Computed values

At the PET-OMat-S (machine-learned potential) level, ordered Sr0.5Ca0.5Sb2 (#2) ((001) biaxial strain, ε = +0.5%) shows a lowest ω_opt(Γ) (< 0 if imaginary) of 34.81 cm^-1. According to r2SCAN meta-GGA, RbTe (#55) (remark: doubtful) has a ⟨ε∞⟩ of 5.259 and a directionally averaged long-wavelength refractive index of 2.293.